Simulation summary

formula & symmetry & system & functional & remark & formation energy [eV] \\
\hline
Cd5SeTe4 & Cm & neutral Te vacancy (site 3 of 4), 30-atom cell, from the pure elements & PET-MAD-S 1.6 (machine-learned potential) & - & 2.93 \\
ordered Ti0.5Zr0.5N & R-3m, No. 166 & neutral titanium-on-zirconium antisite defect, pure-element reservoirs, 28-atom supercell & MS2 & doubtful: it includes the strain energy of another functional's geometry & 0.24 \\